Calculated properties

crystal	symmetry	system	measured	theory	result
Nb₂TaAsP₂	Cm, no. 8	under uniaxial strain of +2% in the [100] direction	-	DFT-PBE	energy relative to the unstrained cell 3.809 meV/atom; uniaxial stress, positive in tension 3.704 GPa
rutile titanium(IV) oxide	P4₂/mnm, no. 136	-	band gap = 3.01 eV (rutile)	hybrid DFT (HSE06)	theoretical band gap 3.39 eV
ZrCo₂Si₂	I4/mmm, no. 139	-3% biaxial (110) strain at constant perpendicular cell length	-	SevenNet-l3i5 (machine-learned potential)	energy relative to the unstrained cell 36.04 meV/atom; mean in-plane stress, positive in tension -15.22 GPa
Co₂SiWO₇	Cm, no. 8	-	-	B3LYP	magnetic moment 0.55 μB per atom